{"formula": "H-covered Si(001)-(2×1) with rebonded SB step edges, apart from the reacting sites", "case": "reaction C2H2(g) → C2H2* (addition to dangling bonds; one C atom bonds to each site) at the two atoms of the upper terrace's last dimer (bare Si and bare Si), 4.73 nm² simulation cell", "xc": "RPBE//r²SCAN+rVV10", "remark": "r2SCAN+rVV10 missed its lab check on barriers", "activation energy with respect to the adsorbed reactant [eV]": -0.05, "ΔE_TS with reactants at infinite separation as reference [eV]": -0.35, "reverse activation energy [eV]": 2.20, "overall activation energy, largest rise from any state to a later one [eV]": 0.00}
{"formula": "β-Si₃N₄(0001) with 6.0 × 10¹⁴ cm⁻² OH and 6.0 × 10¹⁴ cm⁻² NH", "case": "reaction N-H* + Hf(NO3)4 → N-Hf(NO3)3* + HNO3, 1.50 nm² periodic slab model", "xc": "rev-vdW-DF2//r²SCAN+rVV10", "remark": "r2SCAN+rVV10 missed its lab check on barriers; includes a surface proton's move; other bonds change too; the slab has a lower form", "energy barrier with respect to the adsorbed state [eV]": 2.08}
{"formula": "anatase TiO₂(001) ALD starting surface with 4.7 terminal hydroxyls (OH) per nm²", "case": "reaction O-H* + SiMe3(NMe2) → O-SiMe3* + HNMe2 (first ligand exchange), 1.28 nm² simulation cell", "xc": "HSE06-D3(BJ)//r²SCAN+rVV10", "remark": "r2SCAN+rVV10 missed its lab check on barriers; a barrierless path may exist; a higher saddle may lie on the way; a lower path may exist; the saddle covers only a later part of the step", "E_a from an intermediate [eV]": 0.86, "ΔE_TS with reactants at infinite separation as reference [eV]": -0.48, "backward barrier from the adsorbed products [eV]": 1.12}
{"formula": "amorphous SiO₂ with 4.1×10¹⁴ OH/cm²", "case": "reaction O-H* + SiPh(OMe)3 → O-SiPh(OMe)2* + MeOH (first ligand exchange), 1.45 nm² simulation cell", "xc": "ωB97M-V//r²SCAN+rVV10", "remark": "r2SCAN+rVV10 missed its lab check on barriers; one patch of a glass that a learned potential made", "activation energy with respect to the adsorbed reactant [eV]": 1.36, "ΔE_TS with reactants at infinite separation as reference [eV]": -0.17, "backward barrier from the adsorbed products [eV]": 1.24, "overall activation energy, largest rise from any state to a later one, with desorption included [eV]": 1.36}
{"formula": "H-covered Si(001)-(2×1) with rebonded SB step edges, apart from the reacting sites", "case": "reaction PH3(g) → PH2* + H* (dissociative adsorption) at two neighbouring rebonded atoms at a step's foot (bare Ge and bare Ge), 4.73 nm² simulation cell", "xc": "RPBE//r²SCAN+rVV10", "remark": "r2SCAN+rVV10 missed its lab check on barriers", "activation energy with respect to the adsorbed reactant [eV]": 0.29, "ΔE_TS with reactants at infinite separation as reference [eV]": -0.29, "reverse activation energy [eV]": 1.19}
{"formula": "bare TiN(100)", "case": "reaction [C5H7O2]* + Ru(tmm)(CO)3 → [C5H7O2]Ru(tmm)(CO)2* + CO (Ru(tmm)(CO)3 = tricarbonyl(trimethylenemethane)ruthenium) at a full inhibitor layer of acetylacetone (enol) (bound by Hacac → C5H7O2* + ½ H2; 3.4 per nm²), less one molecule per cell,, 1.78 nm² cell", "xc": "r²SCAN+rVV10", "remark": "not checked against measurements; a structure isn't fully relaxed; from a constrained structure, not a true saddle; its electronic state is in doubt", "energy barrier with respect to the adsorbed state [eV]": 2.32}
{"formula": "bare Mo(110)", "case": "reaction Mo(PhEt)2 → C16H19Mo* + H* (by C-H scission; Mo(PhEt)2 = bis(ethylbenzene)molybdenum) at a full inhibitor layer of pyridine (bound by pyridine → C5H4N* + ½ H2; 4.6 per nm²), 1.54 nm² cell", "xc": "optB88-vdW//r²SCAN+rVV10", "remark": "not checked against measurements", "energy barrier with respect to the adsorbed state [eV]": 2.11}
{"formula": "Ru(0001) with 1.0×10¹⁴ Cl/cm² on its terrace", "case": "etch step *RuO2 + *Cl → RuO2Cl(g) (the Ru is an adatom, and takes Cl from the terrace), in-plane supercell area: 1.01 nm2", "xc": "rev-vdW-DF2//r²SCAN+rVV10", "remark": "not checked against measurements; a structure isn't fully relaxed; its electronic state is in doubt", "activation energy from the initial state [eV]": 1.07, "backward barrier from the adsorbed product state [eV]": 0.15}